Calculated properties

Within DFT-r2SCAN, N(O) in PbSb2O6-type calcium metaantimonate (with 16.7% nitrogen) is found to have a total spin moment per cell of 1 μB. H(i)^{0} in rutile tin dioxide [P4_2/mnm] (24-atom supercell) was studied in DFT-PBEsol, where its displacement d_max of the most displaced host atom equals 0.388 angstrom. diamond cubic Si [Fd-3m] was studied in DFT-r2SCAN, where its longitudinal sound speed in the polycrystalline material equals 9.017 km s⁻¹, its speed of sound (shear waves, polycrystal) equals 5.424 km s⁻¹ and its Debye temperature (elastic) equals 656.7 K. In the lab, it shows a longitudinal speed of sound of 8.43 km/s (approximate, anisotropic), a transverse speed of sound of 5.41 km/s and a Debye temperature of 625 K (diamond, mean value). Within DFT-PBEsol, the (110) face of LiMg2Pt [Fm-3m] (thickness t = 4.5 Å) is found to have an average nearest-neighbor distance of 2.651 angstrom, a height difference between the highest and lowest nuclei in the film of 2.476 angstrom and a shortest interatomic distance of 2.602 angstrom. Within PET-OMat-S (machine-learned potential), ordered Sc0.6In0.4N [C2/m] is found to have a Hill shear modulus of 107.5 GPa and an aggregate Young's modulus Y (VRH) of 268.6 GPa. Within TPSS, HfZr4Ta2N7 [C2/m] (remark: doubtful: it includes the strain energy of another functional's geometry) is found to have a formation energy per atom of -1.60 eV/atom. Vac(Ge)^{0} (next to 1 Si and 3 Sn) in ordered Sn0.25Si0.25Ge0.5 [R3m] (28-atom supercell) was studied in DFT-PBEsol, where its mean density of states in a window of roughly ±0.4 eV centred on EF equals 0.222 states/eV per atom. Within HSE06@PBE, a sheet of Bi2Cl3I3 (remark: doubtful) is found to have an electron affinity χ of 3.77 eV. The (010) surface of WMoGe2Si2 [Amm2] (7.0 Å film) was studied in DFT-PBE, where its work function Φ equals 4.32 eV. Within DFT-r2SCAN, Ti(Hf) in HfNb3C4 [R-3m] (on 1 of 4 sublattice sites) is found to have a mean density of states in a window of roughly ±0.4 eV centred on EF of 0.319 states/eV per atom. A 2D sheet of BiSc3Se2Te2S2 was studied in revTPSS (remark: doubtful), where its E_vac − E_VBM equals 5.85 eV. Al4P2AsSb [Pmm2] was studied in DFT-PBE, where its bulk modulus B0 equals 68 GPa. Within DFT-PBE, the (100) face of orthorhombic tungsten phosphide (thickness t = 8.6 Å) is found to have an E_surf of 2.22 J m⁻². The (100) face of silica [Pna2_1] (thickness t = 5.1 Å) was studied in HSE06@PBE, where its theoretical energy gap equals 7.51 eV. Experiment gives bulk SiO2 (phase not stated) a band gap of 9.0 eV (300 K). The (110) face of alpha-cesium chloride [Pm-3m] (thickness t = 17.2 Å) was studied in PET-OMat-S (machine-learned potential), where its E_surf equals 0.14 J m⁻². A thin film exposing the (001) face of nickel monosilicide (roughly 9 Å in thickness, outermost Ni sites occupied by Ir) was studied in DFT-PBEsol, where its mean density of states in a window of roughly ±0.2 eV centred on EF equals 0.428 states/eV per atom. Within r²SCAN+D3(BJ), Vac(Ta)^{0} (8-fold site) in Ta2Se [P4/nmm] (24-atom supercell) is found to have an average outward displacement of the defect's nearest neighbors of -0.047 angstrom and a displacement d_max of the most displaced host atom of 0.119 angstrom. LaLuTa2O8 [P2] was studied in BLYP, where its atomic volume equals 13.7 Å³ per atom. Fe3Co2Ni [P4/mmm] was studied in DFT-PBE, where its a-axis length equals 2.866 angstrom, its lattice parameter c equals 8.406 angstrom, its crystallographic density Dx equals 8.276 g/cc, its average nearest-neighbor distance equals 2.457 angstrom and its shortest interatomic distance equals 2.451 angstrom. CaMgGe [F-43m] was studied in WC, where its effective mass of electrons equals 0.36 m0. A (100) film of LaNi2Si2 (about 8 Å thick (on the ordered crystal's own axes), with Y for the outermost La) was studied in RPBE, where its work function Φ equals 4.16 eV. Cl(Se) (next to 3 Ga) in ScInGa2Se6 [P-3m1] (on 1 of 18 sublattice sites) was studied in DFT-PBE, where its mean density of states in a window of roughly ±0.4 eV centred on EF equals 0.374 states/eV per atom. Within DFT-r2SCAN, the (100) face of Sc3In2GaN6 [C2/m] (thickness t = 14.5 Å) is found to have an electron affinity χ of 4.06 eV. InGa2P2As [Imm2] was studied in PET-OMat-S (machine-learned potential), where its bulk modulus B0 equals 64 GPa.